DFT results

We ran MACE-MPA-0 (machine-learned potential) on YBiO₄ (I4₁/amd) and found that its volume is 16 Å³/atom.

We ran DFT (PBEsol) on Na₆CS (P6̄m2) and found that its volume is 21 Å³/atom.

We ran SevenNet-0 (machine-learned potential) on PbGe₅C₂ (P3m1) (P = 16 GPa) and found that its volume is 16 Å³/atom.

When wurtzite Si₀.₅Ge₀.₅ (P6₃mc) is calculated with r2SCAN meta-GGA, the volume is 21 Å³/atom.